Calculated properties

PW6B95-D3(BJ)//ωB97X-D3(BJ) gives an intermediate complex in the ligand exchange TaHI$_4$ + AlH$_3$ → TaH$_2$I$_3$ + AlH$_2$I in the gas phase (spin multiplicity 1, containing both the breaking and the forming bonds) (remark: not checked against measurements) an enthalpy at 298 K relative to the separated reactants of -133.2 kJ/mol.